First-principles data

compound  space group  theory  formation energy [eV/atom]
ordered LiTa$_{0.5}$Nb$_{0.5}$O$_3$  C2, #5  SevenNet-l3i5+D3(BJ) (machine-learned potential)  -2.6